Computed values

## SnSiS3 in P21/c
r2SCAN+rVV10 results
rms displacement at 298 K (S, a): 0.120 Å
rms displacement at 298 K (S, b): 0.141 Å
rms displacement at 298 K (S, c): 0.108 Å

## SrLa$_3$V$_4$O$_{16}$ in P-4m2
r²SCAN results
rms displacement at 298 K (Sr, c): 0.077 Å
rms displacement at 298 K (Sr, perpendicular to c): 0.095 Å
rms displacement at 298 K (La, c): 0.070 Å
rms displacement at 298 K (La, perpendicular to c): 0.090 Å
rms displacement at 298 K (V, c): 0.066 Å
rms displacement at 298 K (V, perpendicular to c): 0.089 Å

## La$_2$InSbO$_7$ in Imma
r²SCAN results
rms displacement at 298 K (Sb, a): 0.053 Å
rms displacement at 298 K (Sb, b): 0.053 Å
rms displacement at 298 K (Sb, c): 0.054 Å
rms displacement at 298 K (O, a): 0.081 Å
rms displacement at 298 K (O, b): 0.078 Å
rms displacement at 298 K (O, c): 0.079 Å

## YZnPO in R-3m
r²SCAN results
rms displacement at 298 K (Y, c): 0.069 Å
rms displacement at 298 K (Y, perpendicular to c): 0.069 Å
rms displacement at 298 K (Zn, c): 0.101 Å
rms displacement at 298 K (Zn, perpendicular to c): 0.087 Å
rms displacement at 298 K (P, c): 0.077 Å
rms displacement at 298 K (P, perpendicular to c): 0.076 Å

## SrZrTeO$_6$ in P312
r²SCAN results
rms displacement at 298 K (Sr, c): 0.080 Å
rms displacement at 298 K (Sr, perpendicular to c): 0.097 Å
rms displacement at 298 K (Zr, c): 0.103 Å
rms displacement at 298 K (Zr, perpendicular to c): 0.068 Å
rms displacement at 298 K (Te, c): 0.080 Å
rms displacement at 298 K (Te, perpendicular to c): 0.065 Å

## RbGd$_2$CuSe$_4$ in Cmcm
r2SCAN+rVV10 results
rms displacement at 298 K (Rb, a): 0.110 Å
rms displacement at 298 K (Rb, b): 0.112 Å
rms displacement at 298 K (Rb, c): 0.148 Å
rms displacement at 298 K (Gd, a): 0.085 Å
rms displacement at 298 K (Gd, b): 0.095 Å
rms displacement at 298 K (Gd, c): 0.094 Å

## Rb2Zr(IO3)6 in R-3
r²SCAN results
rms displacement at 298 K (O, c): 0.134 Å
rms displacement at 298 K (O, perpendicular to c): 0.137 Å

## MgGaAlO4 in P4122
r²SCAN results
rms displacement at 298 K (Mg, c): 0.064 Å
rms displacement at 298 K (Mg, perpendicular to c): 0.064 Å
rms displacement at 298 K (Ga, c): 0.057 Å
rms displacement at 298 K (Ga, perpendicular to c): 0.057 Å
rms displacement at 298 K (Al, c): 0.056 Å
rms displacement at 298 K (Al, perpendicular to c): 0.056 Å